Computed values

MgSe8Zn7 (space group #216), zirconium incorporated on the magnesium sublattice (Zr_Mg), ordered alloy
functional: HSE06
free-to-bound emission linewidth at 300 K (hole capture in charge state +1): 0.30 eV